InAlGa3Sb5 [Cm] was studied in r2SCANh, where its median energy of the optical transitions equals 3.855 eV.
A two-dimensional (2D) nanosheet of Bi5SbS4Te5 [No. 8] (thickness of 2 layers) was studied in HSE06+D3(BJ) (remark: doubtful), where its hole mass (harmonic mean over directions) equals 0.655 m_e.